When triclinic Sn₃Ga₂Cd₂ in P-1 is calculated with PBEsol, the mean atomic volume is 23.7 Å³ per atom.
When U2Ir2In in P4/mbm is calculated with MACE-MPA-0 (machine-learned potential), the formation energy per atom is -0.45 eV per atom.